When calcite BLuO3 is calculated with HSE06@PBE, the theoretical band gap is 7.06 eV. We ran DFT-PBEsol on hcp Y in P63/mmc (at 4.5 GPa) and found that its resistivity from phonons at 300 K (in the basal plane) is 71.69 μΩ cm, its resistivity from phonons at 300 K (along c) is 34.51 μΩ cm, its electron-phonon coupling constant λ is 0.895 and its electrons' mean free path at 300 K is 1.802 nm. In experiments on Y (hexagonal, P63/mmc) at ambient pressure, the resistivity is 72 μΩ cm (in the basal plane). In experiments on Y (α, P63/mmc) at ambient pressure, the electron–phonon coupling constant is 0.3. In experiments on Y (α, hcp, P63/mmc) at ambient pressure, the resistivity is 35 μΩ cm (along c, 298 K).